At the r2SCAN meta-GGA level, an O atom (bonded to 4 In; 3.44 Å from the defect) at interstitial H (charge +1; as a hydroxyl; nearest metals In at 2.6 Å, In at 2.6 Å, Ga at 2.7 Å, In at 3.1 Å and Zn at 3.2 Å) in In-Ga-Zn oxide (amorphous, 10:1:1 metal atomic ratio) (remark: not checked against measurements; a learned potential made the glass; without the cell's charged background, about 0.2 eV higher per unit of positive charge; with the core hole its sign may differ) shows an O 1s BE shift (initial state only) vs. mean O BE of the defect-free film of 0.01 eV and an initial-state O 1s core-level binding energy shift relative to the same atom in the defect-free structure of 0.03 eV.
According to r2SCAN meta-GGA, an O atom (bonded to 1 In, 1 Ga and 1 Zn; 3.29 Å from the defect) at an O vacancy (charge +2; the missing O was bonded to 2 In and 1 Zn; nearest metals Zn at 2.0 Å, In at 2.0 Å, In at 2.6 Å, Ga at 3.1 Å and Ga at 3.2 Å) in a-InGaZnO4 model prepared by cooling at 270 K/ps (remark: not checked against measurements; a learned potential made the glass; without the cell's charged background, about 0.2 eV higher per unit of positive charge; with the core hole its sign may differ) has an O 1s BE shift (initial state only) vs. mean O BE of the defect-free film of 0.07 eV and an initial-state O 1s core-level binding energy shift relative to the same atom in the defect-free structure of 0.04 eV.